{"compound": "cyclo[CH2CH2CH2CH2CH2CH2CHCH] on the Al/Cu-terminated θ-CuAl2(101) surface", "method": "rev-vdW-DF2", "longest C-C bond length within the adsorbate [Å]": 1.55}
{"compound": "Co(CH3C(O)CC(CH3)O)(acac) adsorbed on Co/Si-terminated CoSi2(110)", "system": "acac: acetylacetonate", "method": "rev-vdW-DF2", "longest C-C bond length within the adsorbate [Å]": 1.54, "longest Co-O bond length within the adsorbate [Å]": 2.14, "longest C-O bond length within the adsorbate [Å]": 1.44}